Within PBEsol, a sheet of BiSb3Se2Te2S2 is found to have an energy of mixing from BiSb3Se2Te4 and BiSb3Se2S4 as such sheets of -0.321 meV/atom.